{"formula": "MeOH adsorbed on fluorinated α-Al2O3(0001), with 15.3 bridging F per nm²", "case": "coverage 0.73 per nm², intact", "xc": "r2SCAN+rVV10", "deformation energy of the substrate [eV]": 0.03, "adsorbate distortion energy [eV]": 0.00, "interaction energy of the deformed adsorbate and surface [eV]": -0.28, "dispersion component of the adsorption energy from the nonlocal correlation functional [eV]": -0.13, "change in zero-point energy upon adsorption [eV]": 0.03, "harmonic wavenumber of the highest-frequency adsorbate mode [1/cm]": 3816}
{"formula": "(2×1)-reconstructed Si(100) carrying one H on every dimer atom", "case": "etch step (*Si)2(*SiH)SiH + NH3(g) → (*Si)(*SiH)SiH(NH2) + *SiH (NH3 breaking the Si-Si back bond), 1.18 nm² cell", "xc": "ωB97M-V//r2SCAN+rVV10", "remark": "r2SCAN+rVV10 missed its lab check on barriers; a higher saddle may lie on the way", "activation energy from the adsorbed state [eV]": 1.65, "TS energy relative to separated reactants [eV]": 1.34, "Ea,rev [eV]": 1.12, "highest overall barrier between any state and a later state on the energy profile [eV]": 1.65}
{"formula": "zinc-blende GaP", "sg": "F-43m", "case": "O on P's site next to a vacancy of Ga, in its lowest form at each charge", "xc": "hybrid DFT (HSE06)", "remark": "not checked against measurements", "ε(-1/-2) − E_VBM at ΔV/V = -1.5% (hydrostatic) [eV]": 0.822, "ε(-1/-2) − E_VBM at ΔV/V = +1.5% (hydrostatic) [eV]": 0.855, "(-1/-2) transition level above the valence band maximum under +2% biaxial (001) in-plane strain, for the lowest-energy orientation [eV]": 0.775, "thermodynamic transition level (-1/-2) relative to the valence band maximum, uniaxial stress along [110] giving -1% strain, energetically preferred orientation [eV]": 0.811, "thermodynamic transition level (-1/-2) relative to the valence band maximum, uniaxial stress along [110] giving +1% strain, energetically preferred orientation [eV]": 0.824}
{"formula": "fluorite AuAl2(110) with 16.3 O atoms per nm², deposited at random and annealed", "case": "mean of 2 samples, 153 Å² surface cell", "xc": "r2SCAN + Boltzmann transport", "remark": "this method missed its lab check on pure metals; the bare face reconstructs in this cell", "fraction of drift momentum lost in surface scattering, 1 - p (0 if specular)": 0.906, "thickness-normalized surface resistivity contribution, Δρ·t per surface, thick film, current-direction average [μΩ cm nm]": 16.08, "surface-scattering contribution to the resistivity–thickness product per surface, thick-film limit, current along [1-10] [μΩ cm nm]": 16.35, "surface-scattering contribution to the resistivity–thickness product per surface, thick-film limit, current along [001] [μΩ cm nm]": 15.82}
{"formula": "freestanding (011)-oriented HfO₂ thin film 8 cation layers thick, cut from the ferroelectric orthorhombic Pca2_1 phase", "case": "polar axis c, with 4 H2O taken up on each face and 1 × (H⁺ taken off on the positive face and H⁺ added on the negative face) per 37 Å² cell", "xc": "r2SCAN+rVV10", "remark": "not checked against measurements", "surface stress along the 5.22 Å cell edge (tensile positive) [N/m]": -1.18, "τ⊥ (surface stress normal to the 5.22 Å cell edge, tension positive) [N/m]": 0.38, "magnitude of the surface stress fxy (x along the 5.22 Å cell edge) [N/m]": 0.18}
{"formula": "amorphous SiO₂ surface bearing 4.1 OH groups per nm²", "case": "reaction AsH3 → AsH2* + H* (with the H going to the surface's O, opening one of the surface's Si-O bonds), 1.45 nm² cell, gas at 10 Pa", "xc": "transition-state theory on HSE06-D3(BJ)//r2SCAN+rVV10", "remark": "r2SCAN+rVV10 missed its lab check on sticking probabilities; one patch of a glass that a learned potential made; the slab has a lower form", "kB T² d ln k/dT for the reaction from the adsorbed state at 250 °C [eV]": 2.19, "lg(k/s⁻¹) for the reaction starting from the adsorbed state, 250 °C": -9.0, "common logarithm of the rate coefficient for the reverse process (per second) at 250 °C": 2.4, "lg(rf / s⁻¹) per site, reverse reaction excluded, T = 250 °C": -15.3}
{"formula": "the aqueous cleavage of the Si-N bond of Si(NH2)2-NH in the ring Si(NH2)2NH(SiH2NH)2 (a cluster model of silicon nitride) by water (helped by H3PO4)", "case": "3 further explicit waters, etchant at 1 mol/L, associative path", "xc": "B3LYP-D4/C-PCM", "remark": "this method missed its lab check; another path, with a much lower barrier, may be taken instead; ωB97M-V's Si-N barriers are far below those from measured etch rates", "Gibbs free energy increase at 25 °C between the two points that define the ωB97M-V barrier [kJ/mol]": 48.2}
{"formula": "non-crystalline In–Ga–Zn oxide with [In]:[Ga]:[Zn] = 3:1:1", "case": "O atom (bonded to 2 In, 1 Ga and 1 Zn at 1.98 to 2.20 Å), defect-free, quenched sample 1", "xc": "DFT (r2SCAN)", "remark": "such values missed their lab check; a learned potential made the glass", "¹⁷O quadrupole coupling C_Q (eQV_zz/h) [MHz]": -1.61, "ηQ": 0.88}
{"formula": "amorphous Ta2O5 with 4.7 OH per nm²", "case": "reaction [C5H7O2]* + HfCl4 → Cl* + [C5H7O2]HfCl3* at a full inhibitor layer of acetylacetone (enol) (bound by Hacac + OH* → C5H7O2* + H2O; 3.1 per nm²), less one molecule per cell,, 1.27 nm² cell, gas at 10 Pa", "xc": "transition-state theory on ωB97M-V//r2SCAN+rVV10", "remark": "not checked against measurements; a higher saddle may lie on the way; from a constrained structure, not a true saddle; one patch of a glass that a learned potential made; the slab has a lower form; with estimated vibrations", "lg(k/s⁻¹) for the reaction starting from the adsorbed state, 250 °C": -3.1}
{"formula": "thermal ALD of RuSi on Ru/Si-terminated CsCl-type RuSi(110) from Ru(Me-amd)2(CO)2, then SiH3N(CH3)2", "case": "doses: 10 Pa for 2 s then 100 Pa for 10 s, with 5 s purges, Me-amd: N,N'-dimethylacetamidinate", "xc": "a mean-field microkinetic model on r2SCAN+rVV10//rev-vdW-DF2 (worse than guessing on published processes)", "remark": "this model missed its lab check; growth from the precursor alone may be false; the model has no sink for the precursor's carbon, so any that stays limits growth; no growth of RuSi, with solid Si3N4 favoured; that may be false, as this functional puts deposition too far uphill", "net per-cycle Ru growth at 200 °C [atoms/nm²]": 0.00, "net per-cycle Si growth at 200 °C [atoms/nm²]": 0.00}
{"formula": "Mo/Mo(110), single adatom at a close-packed step with alternating Mo and Ti edge atoms", "xc": "transition-state theory on PBEsol", "remark": "the same calculation in r2SCAN+rVV10 missed its lab check on barriers; the adatom is metastable, as it's lower once it enters or rearranges the surface; the added element's arrangement is assumed", "step-edge diffusion hop rate per path along the lower side of the step at 25 °C [s⁻¹]": 0.83, "step-edge diffusion hop rate per path along the lower side of the step at 100 °C [s⁻¹]": 270, "step-edge diffusion hop rate per path along the lower side of the step at 250 °C [s⁻¹]": 190000, "step-edge diffusion hop rate per path along the lower side of the step at 400 °C [s⁻¹]": 7.5e+06}
{"formula": "hydrolytic cleavage of the Si-Si bond of SiH(OH)₂-SiH₃ in liquid water (cluster model for Si)", "case": "3 further explicit waters, in pure water, an alternative to the lowest path found, associative path", "xc": "ωB97M-V/SMD//B3LYP-D4", "remark": "this method missed its lab check", "Gibbs free energy of activation ΔG‡ at 25 °C for the greatest climb from the reactants or any previously reached minimum [kJ/mol]": 98.2}
{"formula": "wurtzite AlN alloyed with Sc at 41.7% of the cation sites", "case": "stress-free, one quasi-random Al28Sc20N48 cell", "xc": "DFT-LDA", "ε⊥(0) relative to c at fixed strain": 10.18, "static k value along c at fixed strain": 15.74}
{"formula": "H₂(a) → 2 H(a) over Ni(111)", "xc": "harmonic transition-state theory on rev-vdW-DF2", "remark": "this method missed its lab check on barriers; it probably has a faster way to split", "log10 k_fwd (s⁻¹) at 200 °C": 13.0, "log10 k_fwd (s⁻¹) at 300 °C": 13.1, "log10 k_fwd (s⁻¹) at 400 °C": 13.1, "log10 of the reverse rate coefficient in s⁻¹ per surface site at 300 °C, for unit coverages of the reacting species": 6.9, "log10 of the reactive sticking coefficient at 300 °C": -0.1}
{"formula": "the aqueous equilibrium [Rh(OH)2(H2O)4]⁺ ⇌ [Rh(OH)3(H2O)3] + H⁺", "xc": "ωB97M-V/SMD//B3LYP-D4 with 12 explicit outer waters plus a DLPNO-CCSD(T) correction found without them", "remark": "the same calculation in ωB97M-V/SMD missed its lab check; the method's mean absolute error on like measurements is 1.9 log units", "negative base-10 logarithm of the acid dissociation constant at 25 °C": 5.4}
{"formula": "amorphous indium gallium oxide with an atomic In:Ga ratio of 3:1", "case": "In atom (bonded to 7 O; 3.97 Å from the defect) at an O vacancy holding one H (charge +1; as H on metal; the missing O was bonded to 2 In and 1 Ga; nearest metals Ga at 1.8 Å, In at 2.6 Å, In at 2.6 Å, Ga at 2.9 Å and In at 3.6 Å)", "xc": "LAK on r2SCAN geometries", "remark": "such values missed their lab check, which had only other elements; a learned potential made the glass", "indium-115 quadrupolar coupling C_Q [MHz]": -118}